Calculated properties

slab model of the orthorhombic Pca21 Hf₀.₅Zr₀.₅O₂ (001) surface (free-standing, 6 cation layers), polarization along c, Hf and Zr on alternating planes, (1×2) surface cell of 53 Å² with 2 OH⁻ bound to the positive side and 2 H⁺ to the negative side
functional: r2SCAN+rVV10
remark: not checked against measurements; sensitive to the arrangement of H
E_vac at the face with positive polarisation charge referenced to E_vac at the face with negative polarisation charge: 0.95 eV

freestanding polar orthorhombic (Pmn2_1) HfO₂ (011) slab with 5 cation layers, indexed on a 3.4 × 5.1 × 3.8 Å cell, with 1 × (OH⁻ added on the positive face and H⁺ added on the negative face) per 43 Å² cell, faces named by its polarization as cut
functional: r2SCAN on r2SCAN+rVV10 geometries
remark: not checked against measurements; the film left that phase as it relaxed, and what it became depends on the search; sensitive to the arrangement of H
E_vac at the face with positive polarisation charge referenced to E_vac at the face with negative polarisation charge: -1.17 eV

a free-standing (111) film of 5 cation layers cut from polar orthorhombic (Pca21) ZrO2, polar axis c, with 2 × (O replaced by 2 F) on each face per 46 Å² cell
functional: r2SCAN+rVV10
remark: not checked against measurements; it may have no barrier to the lower form; only metastable
E_vac at the face with positive polarisation charge referenced to E_vac at the face with negative polarisation charge: -1.30 eV
ionisation potential shift relative to the clean slab (measured from the bulk valence band maximum, averaged over the two faces): 1.46 eV